Computed values

Compound	System	Theory	Remark	Segregation energy at the preferred site with respect to the substitutional position in bulk Mo (negative = exothermic) [eV]
iron at the [1-10] tilt Σ3 (111) symmetric coincidence-site-lattice grain boundary in BCC Mo	solute coverage of one atom per 0.69 nm²	RPBE	the same calculation in r2SCAN missed its lab check	-0.94